Computed values

[DFT (r2SCAN)] tetragonal TiPt2Ni (space group P4/mmm): volumetric mass density = 14.83 g/cm^3, mean nearest-neighbour distance = 2.685 angstrom, lattice parameter a = 3.861 angstrom, c lattice constant = 3.732 angstrom, mean Ti-site bond distance (CN = 12) = 2.700 angstrom
[DFT (r2SCAN)] BaAlGaSe4 (space group Ama2): volumetric mass density = 4.450 g/cm^3, mean nearest-neighbour distance = 2.540 angstrom, lattice parameter a = 11.48 angstrom, unit-cell edge length b = 11.44 angstrom, c lattice constant = 6.251 angstrom, average bond length from Ga to its 4 closest atoms = 2.423 angstrom
[r2SCAN+rVV10] rhombohedral BaBi2S4 (space group R-3m): volumetric mass density = 5.837 g/cm^3, mean nearest-neighbour distance = 2.878 angstrom, lattice parameter a = 4.154 angstrom, c lattice constant = 39.04 angstrom, mean Ba-site bond distance (CN = 6) = 3.095 angstrom
[DFT (r2SCAN)] ScZr2ZnCu2Al3 (space group Amm2): volumetric mass density = 5.475 g/cm^3, mean nearest-neighbour distance = 2.613 angstrom, lattice parameter a = 3.995 angstrom, unit-cell edge length b = 11.42 angstrom, c lattice constant = 6.661 angstrom, mean Zn-site bond distance (CN = 9) = 2.665 angstrom
[DFT (r2SCAN)] monoclinic WZrSi2 (space group P21/m): volumetric mass density = 8.705 g/cm^3, mean nearest-neighbour distance = 2.563 angstrom, lattice parameter a = 5.031 angstrom, unit-cell edge length b = 4.089 angstrom, c lattice constant = 6.157 angstrom, conventional unit cell angle β = 93.81 degrees
[DFT (r2SCAN)] orthorhombic W3Mo (space group Cmmm): volumetric mass density = 16.97 g/cm^3, mean nearest-neighbour distance = 2.740 angstrom, lattice parameter a = 6.323 angstrom, unit-cell edge length b = 12.66 angstrom, c lattice constant = 3.166 angstrom, first-shell ⟨d⟩ at the W site = 2.882 angstrom
[DFT (r2SCAN)] cubic Ti5Mo3 (space group Im-3m): volumetric mass density = 6.846 g/cm^3, mean nearest-neighbour distance = 2.748 angstrom, lattice parameter a = 6.347 angstrom, mean Ti-site bond distance (CN = 8) = 2.748 angstrom
[DFT (r2SCAN)] orthorhombic Ru7Rh (space group Fmm2): volumetric mass density = 12.45 g/cm^3, mean nearest-neighbour distance = 2.638 angstrom, lattice parameter a = 5.409 angstrom, unit-cell edge length b = 8.533 angstrom, c lattice constant = 9.366 angstrom, mean Rh-site bond distance (CN = 12) = 2.676 angstrom